Computed values

At the LAK level, BaBi2O4 [Fd-3m] (remark: doubtful: it includes the strain energy of another functional's geometry) shows a formation energy of -1.73 eV per atom.
According to DFT (PBEsol), RbZn2Br5 [C2] has a formation energy of -1.23 eV per atom.
According to PET-OMat-S (machine-learned potential), Zr3TaGa2C2 [P-3m1] has a formation energy of -0.72 eV per atom.
At the MACE-MPA-0 (machine-learned potential) level, Nb4CrMoB4 [P4/m] shows a formation energy of -0.65 eV per atom.
According to DFT-LDA, CdZn3SSe3 [Cm] (remark: doubtful: it includes the strain energy of another functional's geometry) has a formation energy of -0.60 eV per atom.
At the PET-OMAD-S+D3(BJ) (machine-learned potential) level, RbKZrCl6 [I-4] shows a formation energy of -2.10 eV per atom.
At the r2SCAN meta-GGA level, SrMgZnSi2 [I-4] shows a formation energy of -0.35 eV per atom.
At the r2SCAN meta-GGA level, Sr3Fe2CuO8 [Pmmm] shows a formation energy of -2.20 eV per atom.